First-principles data

Cu2SiTe3 in Cc, no. 9
functional: r2SCAN meta-GGA
volume: 26.0 Å³/atom

Na2H(OH) in P2_1/m, no. 11
functional: r2SCAN meta-GGA
formation energy: -0.96 eV/atom

Sr4SnS5 in I4, no. 79
functional: HSE06 hybrid DFT
formation energy: -1.94 eV/atom

Y6Ru2N3 in P4/mmm, no. 123
functional: r2SCAN+rVV10
spin polarisation of the current, negative for the minority spin: 0.0 %
root-mean-square Fermi velocity: 5.17 10⁵ m/s
lowest plasma frequency of any direction: 1.20 eV
resistivity times mean free path: 19.9 10⁻¹⁶ Ω m²
resistivity times mean free path, along the best axis: 13.9 10⁻¹⁶ Ω m²
resistivity times mean free path, along the worst axis: 141.4 10⁻¹⁶ Ω m²

antiferroelectric orthorhombic lead hafnium oxide
functional: r2SCAN meta-GGA
density: 10.22 g/cm³
cohesive energy: 6.30 eV/atom

Ca2MgCuSb4 in P-4m2, no. 115, wavelength: 633, thickness: 10
functional: PBEsol, from the optical spectrum
plasma energy of the free electrons: 4.16 eV

CaPtAs in I4_1md, no. 109
functional: r2SCAN meta-GGA
formation energy: -1.15 eV/atom

LiBe2AlS4 in I-4, no. 82
functional: r2SCAN meta-GGA
volume: 16.7 Å³/atom

AgMgScI6 in R3, no. 146
functional: r2SCAN+rVV10
calculated band gap: 2.11 eV

BiGeAsO6 in P312
functional: r2SCAN meta-GGA
formation energy: -1.55 eV/atom

Lu3Ni4Ir2B3 in C222, no. 21
functional: r2SCAN meta-GGA
formation energy: -0.65 eV/atom

SiO2 (silicon dioxide) in I-42d, no. 122
functional: HSE06 hybrid DFT
calculated band gap: 7.83 eV
measured: SiO2 (amorphous, fused silica): band gap 9.0 eV (298 K)

Ca3Al4Si2 in P-3m1, no. 164
functional: DFT (PBE)
magnetic moment: 0.00 μB/atom

Ca(SCN)2 (calcium thiocyanate) in Pm, no. 6
functional: r2SCAN meta-GGA
energy above competing phases: 224 meV/atom

BaAcTe2 in P6_3/mmc, no. 194
functional: DFT (PBEsol)
density: 6.70 g/cm³
states at Fermi level: 0.49 per eV per atom

CaHgCl4 in P2_1/c, no. 14
functional: G0W0 from r2SCAN (with r2SCAN's spin-orbit coupling added)
calculated least direct gap by G0W0 with spin-orbit coupling: 4.45 eV
calculated excess of the least direct gap over the band gap by G0W0 with spin-orbit coupling: 0.02 eV

ThW2O8 (thorium(IV) tungstate) in I-4, no. 82
functional: r2SCAN meta-GGA
highest vibration at Γ, without the longitudinal shift: 937 cm⁻¹
strongest Raman line between 700 and 1400 cm⁻¹: 937 cm⁻¹
scattering efficiency of the strongest Raman line between 700 and 1400 cm⁻¹: 313.4 10⁻⁹ per cm and steradian
scattering efficiency of all the Raman lines between 700 and 1400 cm⁻¹, longitudinal ones aside: 557.1 10⁻⁹ per cm and steradian
share of the strongest Raman line between 700 and 1400 cm⁻¹ in the spectrum's area: 26 %

Sn3(BO3)F3 in R3, no. 146
functional: HSE06 hybrid DFT
calculated least direct gap: 3.52 eV

CsNdO2 in P6_3/mmc, no. 194
functional: r2SCAN meta-GGA
holes' deformation potential: 2.5 eV
mobility of holes at 300 K by AMSET along the second-best axis: 3 cm²/(V s)
share of polar phonons in the pure crystal's scattering of holes at 300 K: 97 %
conductivity with 10¹⁹ holes per cm³ at 300 K by AMSET: 8 S/cm
mobility with 10¹⁹ holes per cm³ at 300 K by AMSET: 5 cm²/(V s)

Ca4GeS5 in I4/mmm, no. 139
functional: HSE06 hybrid DFT
volume: 22.6 Å³/atom

IrPtBe2 in Fm-3m, no. 225
functional: r2SCAN meta-GGA
magnetic moment: 0.00 μB/atom

Rb3Au7 in Cmmm, no. 65
functional: DFT (PBEsol)
formation energy: -0.20 eV/atom

GaAlSnO5 in C2/m, no. 12
functional: a calculation of effective masses (r2SCAN on HSE06's structure, without spin-orbit coupling)
hole mass in the lightest direction: 5.71 mₑ
hole mass in the heaviest direction: 10.14 mₑ
holes' distance to the next band at their edge: 0.30 eV
electrons' least distance to the next band, among the states near their edge: 1.67 eV
holes' least distance to the next band, among the states near their edge: 0.09 eV

RbIF2 in Pnnm
functional: r2SCAN+rVV10
volume: 25.3 Å³/atom